Simulation summary

compound, case, theory, remark, passivation reaction energy (negative if exothermic) exchanging atoms with fcc Al and hcp Hf (Fermi level at mid-gap of amorphous In2O3) [eV]
V_O with 2 Al replacing 2 adjacent Hf near the a-HfO2/a-In2O3 interface, "in the amorphous HfO2, 2.0 Å away from interface 1", DFT-r2SCAN, one site in one model; a lower state of another sort isn't counted; a lower structure may be missing; the defect moves or rebonds away from this site; not checked against measurements, 6.72